Computed values

wurtzite GaN in P63mc, Al on Ga's site next to Be on Ga's site, charge 0, spin 1/2, about Cs symmetry, nucleus: Ga with 4 N at 1.93 to 1.95 Å, 1.94 Å from the atom with the most spin, mean of 2 alike; DD-PBE0 on HSE06 geometries; ⁶⁹Ga quadrupolar coupling constant C$_Q$: 14.3 MHz; local spin population from Voronoi analysis: -0.005 electrons